DFT (r2SCAN) run on silicon at a Σ5 coincidence-site-lattice symmetric tilt boundary in fcc Ir, (210) plane and [001] tilt axis, segregant areal density 1.21 nm^-2 (remark: this method missed its lab check) finished: energy change on moving the solute from its most stable bulk Ir site to the most stable segregation site (negative if bound) = -1.28 eV